Simulation summary

We ran GFN1-xTB (tight binding) on a neutral S vacancy (site 2 of 4) in NbW2MoS8 [P-6m2] (36-atom cell) and found that its density of states within about 0.4 eV of the Fermi level is 0.278 states/eV per atom.

We ran DFT-PBEsol on a V_N⁰ center (next to 4 Hf and 2 Ti) in hafnium titanium nitride HfTi2N3 [I4/mmm] (periodic cell with 30 atoms) and found that its density of states within about 0.4 eV of the Fermi level is 0.393 states/eV per atom.

We ran PBE+rVV10L on a C_N center (next to 1 Ge) in CdGeN2 [P3m1] (x_C = 5.56%) and found that its density of states within about 0.4 eV of the Fermi level is 0.162 states/eV per atom.

When an O_N center (site 4 of 7) in Hf7ZrCN7 [P1] (1 out of 14) is calculated with DFT-PBEsol, the density of states within about 0.4 eV of the Fermi level is 0.236 states/eV per atom.

When a C_Ge⁰ center in Si4Ge3C [P-43m] (periodic cell with 32 atoms) is calculated with GFN1-xTB (tight binding), the density of states within about 0.4 eV of the Fermi level is 0.135 states/eV per atom.

We ran DFT-PBE on a neutral N interstitial in TiTaAl6 [Cmmm] (32-atom cell) and found that its density of states within about 0.4 eV of the Fermi level is 0.306 states/eV per atom.

When a Nb_Mo center in molybdenum nitride MoN [Amm2] (-3% (10-10) epitaxial strain, dopant fraction 1/16) is calculated with DFT-PBE, the density of states within about 0.4 eV of the Fermi level is 0.504 states/eV per atom.

When Pd3Au2Ag intermetallic [Amm2] is calculated with DFT-PBEsol, the density of states within about 0.4 eV of the Fermi level is 0.597 states/eV per atom.

We ran r2SCAN+SOC on a neutral H interstitial in PtTl2 [I4/mcm] (24-atom cell) and found that its density of states within about 0.4 eV of the Fermi level is 0.402 states/eV per atom.

When a V_Nb⁰ center in anti-NiAs-type NbN (periodic cell with 36 atoms) is calculated with optB86b-vdW, the density of states within about 0.4 eV of the Fermi level is 0.266 states/eV per atom.

We ran r2SCAN+D3(BJ)-ATM on a V_Nb⁰ center (site 1 of 3) in ordered Ta0.25Nb0.75SSe [P3m1] (periodic cell with 36 atoms) (remark: doubtful) and found that its density of states within about 0.4 eV of the Fermi level is 0.551 states/eV per atom.

We ran DFT-PBE on a Pb_Ga center in ordered In0.5Ga0.5P0.5Sb0.5 [P3m1] (ε_biaxial = +2%, strain plane (0001) in the ordered-cell basis, doping level 1/9) and found that its density of states within about 0.4 eV of the Fermi level is 0.201 states/eV per atom.